Computed values

According to HSE06, CuAlSi2P4 (I-4) has a calculated band-gap energy of 1.6 eV.

According to r2SCAN+rVV10, AuBr3 (P2_1/c) has a magnetic moment of 0.0 μB/atom.

According to r2SCAN, CaZrF6 (P4_2/m) (non-spin-polarized) has a formation energy of -4.1 eV/atom.

At the vdW-DF-cx level, LiNbTeO6 (P3) shows a density ρ of 4.82 g cm⁻³.